Relaxed structures from a DFT study of the reaction O-Sn(OMe)3* + H2O → O-Sn(OH)(OMe)2* + MeOH (co-reactant's ligand exchange; following O-H* + Sn(OMe)4 → O-Sn(OMe)3* + MeOH; the grafted Sn is bonded to one O and one OH of the surface) on hydroxylated rutile SnO2(110), with 4.7 terminal OH and 4.7 bridging OH per nm²

They can include metastable forms, forms that only their symmetry keeps from distorting, and reference structures, such as a clean host or a free molecule. Many lattices were held, and may come from another functional. Learned potentials proposed many of the starting structures, and made any amorphous part.

A slab (2 C, 30 H, 111 O and 49 Sn atoms), relaxed in r2SCAN+rVV10 with the first 90 atoms held:
192
Lattice="11.7086 0 0 4.0184 10.9974 0 0 0 32.5" pbc="T T F"
H 0.828 0.143 6.003
H 3.453 1.976 6.006
H 6.062 3.806 6
H 8.692 5.643 6.003
H 11.317 7.475 6.007
H 13.927 9.304 6.001
O 2.922 1.295 6.444
O 5.537 3.125 6.444
O 8.164 4.962 6.444
O 10.786 6.794 6.445
O 13.402 8.622 6.445
O 4.319 10.459 6.444
H 6.565 1.755 6.693
H 9.187 3.588 6.692
H 11.807 5.422 6.694
H 2.718 7.256 6.695
H 5.341 9.089 6.694
H 7.963 10.921 6.693
O 7.095 1.01 7.107
O 9.716 2.843 7.107
O 12.337 4.676 7.109
O 3.249 6.51 7.108
O 5.871 8.343 7.108
O 8.492 10.176 7.108
O 9.669 0.12 8.24
O 12.29 1.953 8.241
O 3.202 3.786 8.242
O 5.824 5.618 8.24
O 8.445 7.452 8.241
O 11.066 9.284 8.242
Sn 2.659 1.777 8.392
Sn 5.279 3.61 8.392
Sn 7.901 5.443 8.391
Sn 10.522 7.275 8.392
Sn 13.143 9.109 8.392
Sn 4.056 10.942 8.392
Sn 8.5 1.793 8.464
Sn 11.122 3.626 8.466
Sn 2.034 5.459 8.466
Sn 4.655 7.292 8.465
Sn 7.277 9.125 8.466
Sn 9.898 10.958 8.466
O 4.719 1.633 8.638
O 7.339 3.466 8.635
O 9.961 5.299 8.638
O 12.582 7.132 8.638
O 3.494 8.965 8.635
O 6.116 10.798 8.637
O 7.262 0.776 9.745
O 9.883 2.609 9.745
O 12.504 4.442 9.746
O 3.417 6.274 9.746
O 6.038 8.107 9.745
O 8.659 9.94 9.746
O 11.658 0.071 10.449
O 5.192 3.738 10.449
O 7.813 5.57 10.449
O 2.571 1.904 10.45
O 10.434 7.403 10.45
O 13.056 9.236 10.45
Sn 1.314 0.911 11.747
O 5.114 1.058 11.712
Sn 3.936 2.744 11.747
O 7.735 2.891 11.712
Sn 6.556 4.577 11.747
O 10.356 4.724 11.713
Sn 9.178 6.41 11.747
O 12.977 6.557 11.713
Sn 11.799 8.243 11.747
O 3.89 8.39 11.713
Sn 14.42 10.076 11.748
O 6.511 10.223 11.714
Sn 7.173 0.904 11.802
Sn 9.794 2.737 11.802
Sn 12.415 4.57 11.802
Sn 3.328 6.403 11.802
Sn 5.949 8.236 11.802
Sn 8.57 10.069 11.802
O 9.226 0.759 11.857
O 11.847 2.592 11.857
O 2.76 4.425 11.858
O 5.381 6.258 11.858
O 8.002 8.091 11.858
O 10.623 9.924 11.857
O 2.657 1.782 13.054
O 5.278 3.615 13.054
O 7.899 5.448 13.054
O 10.52 7.28 13.054
O 13.141 9.114 13.054
O 4.054 10.947 13.054
O 7.125 0.972 13.848
O 3.286 6.47 13.85
O 9.749 2.806 13.851
O 12.368 4.634 13.85
O 5.906 8.301 13.855
O 8.518 10.131 13.852
Sn 11.697 0.013 15.113
O 9.645 0.16 15.063
Sn 2.609 1.846 15.111
O 12.264 1.995 15.069
Sn 5.231 3.677 15.105
O 3.175 3.828 15.062
Sn 7.856 5.513 15.106
O 5.799 5.659 15.062
Sn 10.476 7.348 15.11
O 8.42 7.495 15.069
Sn 13.096 9.177 15.109
O 11.041 9.325 15.06
Sn 5.843 0.007 15.155
O 4.665 1.692 15.185
Sn 8.469 1.843 15.161
O 7.29 3.527 15.189
Sn 11.091 3.68 15.166
O 9.914 5.363 15.186
Sn 13.71 5.51 15.15
O 12.534 7.193 15.184
Sn 4.63 7.343 15.16
O 3.447 9.025 15.194
Sn 7.237 9.173 15.173
O 6.063 10.859 15.192
O 7.203 0.848 16.452
O 9.836 2.689 16.459
O 12.45 4.548 16.471
O 3.345 6.379 16.455
O 5.958 8.205 16.487
O 8.594 10.026 16.462
O 11.628 0.095 17.181
O 2.527 1.941 17.177
O 5.147 3.772 17.159
O 7.795 5.618 17.161
O 10.436 7.438 17.177
O 13.039 9.261 17.169
O 5.065 1.103 18.295
O 7.692 2.937 18.272
O 10.324 4.777 18.296
Sn 6.541 4.597 18.43
O 12.989 6.626 18.417
O 6.448 10.254 18.35
Sn 1.279 0.942 18.473
Sn 7.128 0.959 18.515
Sn 3.91 2.768 18.453
Sn 9.757 2.799 18.522
Sn 12.379 4.637 18.539
O 5.368 6.252 18.545
Sn 3.321 6.425 18.503
Sn 9.163 6.443 18.454
Sn 11.779 8.291 18.477
O 3.836 8.43 18.496
Sn 8.52 10.126 18.524
Sn 14.373 10.128 18.469
O 9.19 0.813 18.613
O 2.742 4.437 18.647
O 8.012 8.118 18.631
Sn 5.926 8.266 18.574
O 10.583 9.954 18.641
O 11.839 2.64 18.654
O 11.676 0.038 19.793
O 2.696 1.723 19.834
O 5.318 3.563 19.809
O 7.933 5.393 19.806
O 10.562 7.229 19.831
O 13.065 9.221 19.787
H 3.226 0.969 20.234
H 5.85 2.816 20.221
H 8.463 4.645 20.22
H 11.096 6.485 20.244
O 6.877 1.438 20.476
O 9.48 3.267 20.478
O 12.137 5.109 20.501
O 8.271 10.572 20.495
O 3.416 6.523 20.581
O 5.883 8.295 20.556
H 13.419 8.842 20.715
H 4.197 10.739 20.764
H 6.336 0.76 20.908
H 8.923 2.591 20.896
H 7.768 9.847 20.899
H 11.618 4.425 20.95
H 2.576 6.246 20.986
Sn 4.296 8.144 21.699
O 13.992 8.455 21.923
O 4.449 10.153 22.13
H 5.372 10.361 22.322
H 5.172 5.259 22.493
H 6.604 6.303 22.629
H 13.642 10.352 22.74
C 13.498 9.295 22.976
C 5.657 6.028 23.108
H 12.431 9.083 23.088
O 4.81 7.162 23.307
H 14.007 9.068 23.915
H 5.869 5.605 24.093

A slab (2 C, 30 H, 111 O and 49 Sn atoms), relaxed in r2SCAN+rVV10 with the first 90 atoms held:
192
Lattice="11.7086 0 0 4.0184 10.9974 0 0 0 32.5" pbc="T T F"
H 0.828 0.143 6.004
H 3.453 1.976 6.006
H 6.062 3.806 6
H 8.692 5.643 6.003
H 11.317 7.475 6.007
H 13.927 9.304 6.001
O 2.922 1.295 6.444
O 5.537 3.125 6.444
O 8.164 4.962 6.444
O 10.786 6.794 6.445
O 13.402 8.622 6.445
O 4.319 10.459 6.444
H 6.565 1.755 6.693
H 9.187 3.588 6.692
H 11.807 5.422 6.694
H 2.718 7.256 6.695
H 5.341 9.089 6.694
H 7.963 10.921 6.693
O 7.095 1.01 7.107
O 9.716 2.843 7.107
O 12.337 4.676 7.109
O 3.249 6.51 7.108
O 5.871 8.343 7.108
O 8.492 10.176 7.108
O 9.669 0.12 8.24
O 12.29 1.953 8.241
O 3.202 3.786 8.242
O 5.824 5.619 8.24
O 8.445 7.452 8.241
O 11.066 9.284 8.242
Sn 2.659 1.777 8.392
Sn 5.279 3.61 8.392
Sn 7.901 5.443 8.391
Sn 10.522 7.275 8.392
Sn 13.143 9.109 8.392
Sn 4.056 10.942 8.392
Sn 8.5 1.793 8.464
Sn 11.122 3.626 8.466
Sn 2.034 5.459 8.466
Sn 4.655 7.292 8.465
Sn 7.277 9.125 8.466
Sn 9.898 10.958 8.466
O 4.719 1.633 8.638
O 7.339 3.466 8.635
O 9.961 5.299 8.638
O 12.582 7.132 8.639
O 3.494 8.965 8.635
O 6.116 10.798 8.637
O 7.262 0.776 9.745
O 9.883 2.609 9.745
O 12.504 4.442 9.746
O 3.417 6.274 9.745
O 6.038 8.107 9.745
O 8.659 9.94 9.746
O 11.658 0.071 10.449
O 2.571 1.904 10.45
O 5.192 3.738 10.449
O 7.813 5.571 10.449
O 10.434 7.403 10.45
O 13.055 9.236 10.45
Sn 1.314 0.911 11.747
O 5.114 1.058 11.712
Sn 3.936 2.744 11.747
O 7.735 2.891 11.712
Sn 6.556 4.577 11.747
O 10.356 4.724 11.713
Sn 9.178 6.41 11.747
O 12.977 6.557 11.713
Sn 11.799 8.243 11.747
O 3.89 8.39 11.713
Sn 14.42 10.076 11.748
O 6.511 10.223 11.714
Sn 7.173 0.905 11.802
Sn 9.794 2.737 11.802
Sn 12.415 4.57 11.802
Sn 3.328 6.403 11.802
Sn 5.949 8.236 11.802
Sn 8.57 10.069 11.803
O 9.226 0.759 11.857
O 11.847 2.592 11.857
O 2.76 4.425 11.858
O 5.381 6.258 11.858
O 8.002 8.091 11.858
O 10.623 9.924 11.857
O 2.657 1.782 13.054
O 5.278 3.615 13.054
O 7.899 5.448 13.054
O 10.52 7.281 13.055
O 13.141 9.114 13.055
O 4.054 10.947 13.054
O 12.358 4.643 13.848
O 3.275 6.481 13.845
O 7.12 0.98 13.852
O 9.741 2.812 13.851
O 5.9 8.314 13.85
O 8.516 10.144 13.853
O 3.171 3.833 15.043
O 5.795 5.67 15.045
O 11.036 9.332 15.049
Sn 11.69 0.025 15.108
O 9.638 0.168 15.053
Sn 2.605 1.854 15.105
O 12.259 2.004 15.051
Sn 5.226 3.689 15.106
Sn 7.848 5.523 15.109
Sn 13.703 5.512 15.145
Sn 10.469 7.356 15.114
O 8.416 7.502 15.056
Sn 13.088 9.187 15.112
Sn 5.841 0.016 15.162
O 4.664 1.702 15.199
Sn 8.462 1.852 15.163
O 7.285 3.537 15.198
Sn 11.082 3.685 15.162
O 9.907 5.371 15.199
O 12.528 7.199 15.201
Sn 4.622 7.352 15.151
O 3.439 9.033 15.2
Sn 7.237 9.183 15.166
O 6.058 10.867 15.196
O 3.36 6.351 16.438
O 7.21 0.849 16.462
O 9.83 2.696 16.464
O 12.444 4.538 16.463
O 5.974 8.192 16.469
O 8.603 10.015 16.465
O 11.606 0.141 17.171
O 2.517 1.974 17.165
O 5.139 3.818 17.164
O 7.771 5.647 17.173
O 10.398 7.476 17.186
O 13 9.304 17.178
O 5.063 1.121 18.274
O 7.679 2.956 18.271
O 10.313 4.799 18.299
O 12.954 6.635 18.35
O 3.808 8.435 18.31
O 6.451 10.285 18.282
Sn 3.905 2.79 18.447
Sn 1.276 0.969 18.455
Sn 7.125 0.974 18.526
Sn 9.738 2.824 18.527
Sn 6.526 4.627 18.457
Sn 12.368 4.646 18.527
Sn 3.293 6.45 18.476
Sn 9.142 6.469 18.465
Sn 5.885 8.31 18.539
Sn 11.77 8.304 18.488
Sn 8.51 10.146 18.527
Sn 14.377 10.135 18.459
O 2.728 4.456 18.627
O 5.361 6.3 18.635
O 9.204 0.826 18.658
O 11.817 2.643 18.685
O 7.966 8.138 18.704
O 10.577 9.968 18.676
O 2.684 1.75 19.814
O 5.302 3.578 19.806
O 7.928 5.413 19.823
O 10.551 7.244 19.839
O 13.105 9.206 19.799
O 4.087 10.915 19.819
H 3.216 1.002 20.229
H 5.832 2.839 20.232
H 8.459 4.659 20.234
H 4.631 10.158 20.204
H 11.087 6.502 20.251
O 6.869 1.459 20.481
O 9.46 3.296 20.483
O 12.169 5.137 20.491
O 3.246 6.597 20.513
O 5.54 8.731 20.475
O 8.251 10.644 20.482
H 13.508 8.921 20.704
H 6.33 0.781 20.916
H 8.916 2.615 20.906
H 2.504 6.107 20.906
H 7.727 9.967 20.937
H 11.693 4.444 20.97
Sn 4.434 7.809 21.85
O 14.309 8.668 21.974
O 5.081 6.054 22.457
H 14.369 9.404 22.597
H 6.374 10.438 22.808
H 7.123 6.168 22.878
H 7.06 8.82 23.084
C 6.161 5.99 23.379
O 4.981 8.989 23.367
C 6.286 9.527 23.419
H 6.174 4.979 23.796
H 6.056 6.704 24.203
H 6.513 9.795 24.457
